Compound	Space group	System	Functional	Remark	Result
a-Al2O3 with a surface OH coverage of 7.2 per nm²	-	reaction O-H* + AlMe2(OiPr) → O-AlMe(OiPr)* + CH4 (AlMe2(OiPr) = isopropoxodimethylaluminium) at a full inhibitor layer of bis(dimethylamino)dimethylsilane (bound by SiMe2(NMe2)2 + H* → SiC4H12N* + C2H7N; 1.8 per nm²), A = 1.11 nm², P = 10 Pa	transition-state theory on optB88-vdW//r2SCAN+rVV10	not checked against measurements; one patch of a glass that a learned potential made; the slab has a lower form; with estimated vibrations	Arrhenius activation energy of the reaction from the adsorbed state (250 °C) 0.99 eV; log10 of the rate constant of the reaction from the adsorbed state in s⁻¹ (250 °C) 3.6; log10 of the reverse rate constant in s⁻¹ (250 °C) -5.4; log10 of the reaction probability per collision (250 °C) 0.0
gas-phase ion-pair formation e⁻ + ZnEt(SMe) → Zn(SMe)⁻ + C2H5⁺ + e⁻	-	-	B2GP-PLYP-D3(BJ)//ωB97X-D3(BJ)	not checked against measurements	thermochemical threshold energy at 0 K 9.23 eV
bixbyite indium oxide	No. 206	N_O–Si_In complex, charge +1, spin 1/2, on the In site with 6 O at a mean 2.19 Å, about C1 symmetry, nucleus: In with 1 N at 2.08 Å and 5 O at 2.16 to 2.48 Å, 2.08 Å from the atom with the most spin	DD-PBE0 on HSE06 geometries	this charge is never the stable one	quadrupole coupling eQVzz/h of ¹¹⁵In -285 MHz; net spin on the atom (in its Voronoi cell) -0.009 electrons
InGaZnO4 in the amorphous state	-	O atom (neighbours Ga at 1.85 Å (which has 4 O), Ga at 1.89 Å (4 O), Zn at 1.93 Å (4 O)), defect-free, melt-quenched sample 5	r2SCAN ΔSCF	not checked against measurements; a learned potential made the glass	core-level O 1s binding-energy shift (relative to its element's mean in the defect-free film) 0.67 eV
a-HfO2 with a surface OH coverage of 6.7 per nm²	-	HfCl4 adsorbed on a full inhibitor layer of 2,2,6,6-tetramethyl-3,5-heptanedione (enol) (bound by Hthd + OH* → C11H19O2* + H2O; 1.7 per nm²), less one molecule per cell,, supercell area of 1.19 nm²	transition-state theory on ωB97M-V//r2SCAN+rVV10	not checked against measurements; one patch of a glass that a learned potential made; with estimated vibrations	Arrhenius activation energy of molecular desorption (250 °C) 2.94 eV; log10 of the rate constant of molecular desorption in s⁻¹ (150 °C) -16.8; log10 of the rate constant of molecular desorption in s⁻¹ (250 °C) -10.1; log10 of the rate constant of molecular desorption in s⁻¹ (350 °C) -5.6
reaction 17/4 TaSi2(s) + Ta(N(CH3)2)5(g) → 5/4 Si3N4(s) + 19/4 SiC(s) + 21/4 TaC(s) + 15 H2(g)	-	-	optB88-vdW//rev-vdW-DF2	this method missed its lab check, putting depositions too far uphill	electronic reaction energy -10.09 eV; reaction free energy with each gas at 1 bar (200 °C) -20.59 eV; reaction free energy with each gas at 1 bar (300 °C) -22.10 eV; reaction free energy with each gas at 1 bar (400 °C) -23.64 eV
diamond cubic silicon	No. 227	V_Si–V_Si complex, lowest-energy configuration for each charge state	r²SCAN	the spin is unsure	relaxation volume (charge 0) -26.6 Å³; slope of the formation energy with tensile biaxial strain in the (001) plane (charge 0, minimum over orientations) 106 meV/%; slope of the formation energy with tensile biaxial strain in the (001) plane (charge 0, maximum over orientations) 398 meV/%; slope of the formation energy with tensile strain under uniaxial stress along [110] (charge 0, minimum over orientations) 9 meV/%; slope of the formation energy with tensile strain under uniaxial stress along [110] (charge 0, maximum over orientations) 364 meV/%
α-cristobalite SiO2(101) with 4.9 Cl per nm²	-	O atom (bonded to Si and Cl of the surface) of reacted atomic O (turned into ClO (with Cl from the slab, on Si)), coverage 0.61 per nm²	r2SCAN ΔSCF on r2SCAN+rVV10 geometries	not checked against measurements; other products may be lower; less sure, as electrons probably drifted into a level that the hole pulls down	core-level O 1s binding-energy shift (relative to O bonded to 2 H in gaseous H2O) -0.56 eV; final-state (screening) part of the O 1s shift (relative to O bonded to 2 H in gaseous H2O) -2.78 eV
bare Ru(0001) surface	-	reaction Ru(cymene)(chd) → C16H21Ru* + H* (by C-H scission; Ru(cymene)(chd) = (1,3-cyclohexadiene)(p-cymene)ruthenium) at a full inhibitor layer of aniline (bound by aniline → C6H6N* + ½ H2; 1.9 per nm²), supercell area of 1.57 nm²	rev-vdW-DF2//r2SCAN+rVV10	not checked against measurements	transition-state energy (relative to the separated reactants) 0.00 eV; activation barrier (from the adsorbed state) 0.99 eV; shift of the transition-state energy by the inhibitor (inhibited less uninhibited surface, each at its best site) 1.83 eV; reaction energy (from the separated reactants to the adsorbed products) -0.54 eV
the gas-phase dissociative ionization e⁻ + GeH2(NMe3) → GeH(NMe3) + H⁺ + 2 e⁻	-	-	PBE0-D3(BJ)//ωB97X-D3(BJ)	not checked against measurements	thermochemical threshold energy at 0 K 16.53 eV
amorphous Si3N4 with 4.3 NH2 and 4.3 NH per nm²	-	reaction N-H* + Si2Cl6 → N-Si(SiCl3)Cl2* + HCl, 1.16 nm² cell	ωB97M-V//r2SCAN+rVV10	r2SCAN+rVV10 missed its lab check on barriers; includes a surface proton's move; its edge-sharing tetrahedra may be unusually reactive; one patch of a glass that a learned potential made; the slab has a lower form	activation barrier (from the adsorbed state) 0.82 eV
reaction Mo(N(CH3)2)4* + O* → Mo(CH3NCH2)(N(CH3)2)3* + OH* on Mo(110) precovered with 4.6 O per nm²	-	A = 1.75 nm²	RPBE//rev-vdW-DF2	-	activation barrier from the separately adsorbed reactants 1.41 eV